crystal & symmetry & functional & result \\
\hline
BiRuO3 & P4mm & rev-vdW-DF2 & calculated bandgap 0.00 eV \\
BaSc₄Si₃ & P4/mmm & DFT-PBE & lowest q = 0 optical phonon frequency ν_opt (minus sign if imaginary) 92.08 1/cm \\
GeF2 & P42/mnm & rev-vdW-DF2 & calculated bandgap 2.93 eV \\
Ru₂RhAgAl₄ & R3̄m & DFT (LDA) & calculated bandgap 0.00 eV \\